Formula & Symmetry & Theory & Calculated E$_{gap}$ [eV] \\
\hline
trigonal Cl$_{2}$F$_{6}$Rb$_{3}$W & P$\bar{3}$m1, #164 & hybrid DFT (HSE06) & 2.21 \\